Computed values

Q: What does GGA-PBE give for CaF2-type platinum dialuminide (remark: without LO-TO splitting)?
A: The highest zone-center phonon frequency is 286 cm-1.

Task: estimate the GGA-PBEsol result for a sheet of GeSc2S2Te2 (+1% biaxial strain in its plane).
Answer: mean distance to the nearest neighbour 2.652 Å, height between the outermost atoms 9.799 Å, shortest distance from Te to its first shell of neighbours 2.709 Å and longest distance from Te to its first shell of neighbours 3.166 Å

Q: What does optB88-vdW give for SnVTe4 (P3m1, no. 156) (treated as non-magnetic) (remark: doubtful: it includes the strain energy of another functional's geometry)?
A: The energy relative to the ferromagnetic start is 261.9 meV per V atom.

Task: estimate the PBE+D3(BJ) result for TaTe2 (tantalum ditelluride) (Pnma, no. 62).
Answer: density of states within about 0.4 eV of the Fermi level 0.487 states/eV per atom

Task: estimate the r²SCAN result for Sn2GeSi7 (R3m) (-1.5% biaxial strain in the (0001) plane).
Answer: density of states within about 0.2 eV of the Fermi level 0.083 states/eV per atom, energy relative to the unstrained cell 5.900 meV/atom and mean in-plane stress, positive in tension -2.770 GPa

Q: What does GGA-PBEsol give for ordered MgS0.25Se0.25Te0.5 (P1, no. 1) (remark: doubtful)?
A: The hole mass (harmonic mean over directions) is 0.599 m_e.

Task: estimate the r²SCAN result for ordered Fe3Ge0.5Si0.5 (P4/mmm, no. 123).
Answer: net magnetic moment 1.9 μB/atom

Task: estimate the r2SCAN+D3(BJ) result for Sr2Si (distrontium silicide) (Fm-3m, no. 225) (at the lattice parameters of Ca2Si).
Answer: bulk modulus 62 GPa